Computed values

Q: What does r²SCAN give for Sn₄Sr in Cmcm, No. 63?
A: The absorption of a small sphere in water (400 to 700 nm) is 12 μm²/μm³ and the absorption of a small sphere in water (700 to 1350 nm) is 2.8 μm²/μm³.